MACE-MPA-0 (machine-learned potential) run on trigonal cadmium copper oxide CdCu7O8 (P3m1) finished: lowest Γ-point phonon frequency excluding acoustic modes (imaginary reported as negative) = 21.30 cm⁻¹
PET-OMat-S (machine-learned potential) run on tetragonal Fe4Pd4Co5 intermetallic (I4/m) finished: lowest Γ-point phonon frequency excluding acoustic modes (imaginary reported as negative) = 81.92 cm⁻¹
DFT-HSE06 run on cubic Rh7Zn intermetallic (Fm-3m) finished: lowest Γ-point phonon frequency excluding acoustic modes (imaginary reported as negative) = 118.0 cm⁻¹
SevenNet-0 (machine-learned potential) run on orthorhombic Nb2W2CN2 (Imm2) finished: lowest Γ-point phonon frequency excluding acoustic modes (imaginary reported as negative) = 62.37 cm⁻¹
DFT-PBEsol run on CuHgTlTe3 (Cm) finished: lowest Γ-point phonon frequency excluding acoustic modes (imaginary reported as negative) = 26.56 cm⁻¹
DFT-r2SCAN run on rhombohedral yttrium scandium nitride YScN2 (R-3m) finished: lowest Γ-point phonon frequency excluding acoustic modes (imaginary reported as negative) = 168.2 cm⁻¹
DFT-PBEsol run on orthorhombic SrFe2Ga5 intermetallic (Immm) finished: lowest Γ-point phonon frequency excluding acoustic modes (imaginary reported as negative) = 61.32 cm⁻¹
MACE-MPA-0 (machine-learned potential) run on In4Bi (P-3m1) finished: lowest Γ-point phonon frequency excluding acoustic modes (imaginary reported as negative) = 12.58 cm⁻¹
MACE-MPA-0 (machine-learned potential) run on KLaSn2O6 (P4/mmm) finished: lowest Γ-point phonon frequency excluding acoustic modes (imaginary reported as negative) = 48.62 cm⁻¹
DFT-HSE06 run on tetragonal SrCa3Mg4 intermetallic (P4/mmm) finished: lowest Γ-point phonon frequency excluding acoustic modes (imaginary reported as negative) = 43.72 cm⁻¹
MACE-MPA-0 (machine-learned potential) run on KNaZnO2 (C2/m) finished: lowest Γ-point phonon frequency excluding acoustic modes (imaginary reported as negative) = 79.42 cm⁻¹
PET-OMat-S (machine-learned potential) run on orthorhombic MnNi5Ga6 intermetallic (Immm) (remark: not the ground state) finished: lowest Γ-point phonon frequency excluding acoustic modes (imaginary reported as negative) = 67.59 cm⁻¹
rVV10 run on hexagonal GeHBr3 (P63) finished: lowest Γ-point phonon frequency excluding acoustic modes (imaginary reported as negative) = 32.85 cm⁻¹
PET-OMat-S (machine-learned potential) run on Li2NbVSe4 (P-6m2) finished: lowest Γ-point phonon frequency excluding acoustic modes (imaginary reported as negative) = 43.98 cm⁻¹
PET-MAD-S 1.6+D3(BJ) (machine-learned potential) run on hexagonal In2TeSe (P63mc) finished: lowest Γ-point phonon frequency excluding acoustic modes (imaginary reported as negative) = 16.68 cm⁻¹
DFT-PBEsol run on TaCr2C (Cmmm) finished: lowest Γ-point phonon frequency excluding acoustic modes (imaginary reported as negative) = 136.3 cm⁻¹
PET-OMat-S (machine-learned potential) run on tetragonal lanthanum hafnium nitride La3HfN2 (I4/mmm) finished: lowest Γ-point phonon frequency excluding acoustic modes (imaginary reported as negative) = 81.84 cm⁻¹
DFT-HSE06 run on tetragonal Mg4LaIn3 intermetallic (P4/mmm) finished: lowest Γ-point phonon frequency excluding acoustic modes (imaginary reported as negative) = 53.29 cm⁻¹
rVV10 run on monoclinic C12H12O4 (C2/m) finished: lowest Γ-point phonon frequency excluding acoustic modes (imaginary reported as negative) = 33.81 cm⁻¹
r²SCAN+D3(BJ) run on triclinic C20H20AsF6O4S12 (P-1), at 2 gigapascals finished: lowest Γ-point phonon frequency excluding acoustic modes (imaginary reported as negative) = 41.34 cm⁻¹
MACE-MPA-0 (machine-learned potential) run on tetragonal Li4Cu5 intermetallic (I4/mmm) finished: lowest Γ-point phonon frequency excluding acoustic modes (imaginary reported as negative) = 117.0 cm⁻¹
MACE-MPA-0 (machine-learned potential) run on monoclinic Ag2PdAu9 intermetallic (C2/m) finished: lowest Γ-point phonon frequency excluding acoustic modes (imaginary reported as negative) = 48.37 cm⁻¹
DFT-PBEsol run on tetragonal Cs2GeCl2At2 (I4/mmm) finished: lowest Γ-point phonon frequency excluding acoustic modes (imaginary reported as negative) = -121.4 cm⁻¹
SevenNet-0 (machine-learned potential) run on tetragonal Hf3Mn2Pd intermetallic (P4/mmm) finished: lowest Γ-point phonon frequency excluding acoustic modes (imaginary reported as negative) = 46.51 cm⁻¹
EAM (force field) run on CoPd7 (I4/mmm) finished: lowest Γ-point phonon frequency excluding acoustic modes (imaginary reported as negative) = 98.62 cm⁻¹
PET-MAD-S 1.6 (machine-learned potential) run on rhombohedral magnesium mercury zinc telluride Mg2Hg2ZnTe5 (R3m) finished: lowest Γ-point phonon frequency excluding acoustic modes (imaginary reported as negative) = -31.06 cm⁻¹
PET-MAD-S 1.6 (machine-learned potential) run on trigonal Sn6SiC (P3m1) finished: lowest Γ-point phonon frequency excluding acoustic modes (imaginary reported as negative) = 25.94 cm⁻¹
CHGNet 0.3.0 (machine-learned potential) run on tetragonal CSi7 (I-42m) finished: lowest Γ-point phonon frequency excluding acoustic modes (imaginary reported as negative) = 110.9 cm⁻¹
DFT-HSE06 run on rhombohedral lithium molybdenum oxide Li6MoO6 (R-3) finished: lowest Γ-point phonon frequency excluding acoustic modes (imaginary reported as negative) = 164.0 cm⁻¹
EAM (force field) run on tetragonal Fe4Pd4Ni5 intermetallic (I4/m) finished: lowest Γ-point phonon frequency excluding acoustic modes (imaginary reported as negative) = 85.77 cm⁻¹
PET-OMAD-S (machine-learned potential) run on orthorhombic PtPdHgIn intermetallic (Pmmm) finished: lowest Γ-point phonon frequency excluding acoustic modes (imaginary reported as negative) = 70.59 cm⁻¹
DFT-PBEsol run on tetragonal LaCo2Zn2 intermetallic (I4/mmm) finished: lowest Γ-point phonon frequency excluding acoustic modes (imaginary reported as negative) = 88.34 cm⁻¹